compound, space group, system, method, result
Ba2Sc2O5, Pbam, copper in an interstitial position, r²SCAN, interstitial copper binding energy -2.85 eV; lattice volume expansion due to a single copper interstitial 11.6 Å³; change in total magnetic moment of the cell on adding one Cu atom 1 Bohr magnetons
L12 Fe3Ge, -, (111) facet, r²SCAN, H adsorption energy (r2SCAN) -0.93 eV; S adsorption energy (r2SCAN) -1.92 eV; r2SCAN-calculated ΔΔE_ads(H − S) 0.99 eV
Ag2CdGeTe3Se, Cm, -, HSE06+D3, theoretical bandgap energy 0.7 eV
BaTi2As2O, P4/mmm, -, r²SCAN, mass density 5.47 g/cm³; formation energy with respect to competing phases -33 meV per atom; cohesive energy 5.15 eV per atom; DOS at the Fermi level 0.24 per eV per atom